Formula  Symmetry  System  Method  Result
ordered In0.25Ga0.75P  R3m, No. 160  -  PBE  atomic volume 22 Å^3/atom
ordered CsSnCl1.5Br1.5  Pmm2, No. 25  -  r2SCAN  atomic volume 38 Å^3/atom
PtSSe  P3m1, No. 156  P3m1 ordering, 25% unlike pairs  PBE+D3(BJ)  formation energy -0.4 eV/atom
Y2O3  P21/m  -0.75% biaxial strain in the (010) plane  LDA  directionally averaged hole effective mass (harmonic mean) 1.147 m_e; ΔE vs. the undeformed cell 1.715 meV per atom; direction-averaged in-plane stress σip (positive for tension) -2.836 GPa
lanthanum hafnate pyrochlore  -  -  PET-OMat-S+D3(BJ) (machine-learned potential)  atomic volume 14 Å^3/atom
zinc-blende SiGe  F-43m  at 4 GPa  LDA  lattice parameter a 5.420 Å; theoretical density 4.202 g cm⁻³; nearest-neighbor distance averaged over all atoms 2.347 Å
ordered Sn0.375Ge0.375Si0.25  Pmm2, No. 25  +2% strain applied along the [010] axis  PBEsol  ΔE vs. the undeformed cell 3.031 meV per atom; applied uniaxial stress (σ > 0 for tension) 1.886 GPa
Y2TaAsO8  Cm, No. 8  (100) in-plane biaxial strain of -3%, no out-of-plane cell relaxation  HSE06  computed band gap Eg 4.7 eV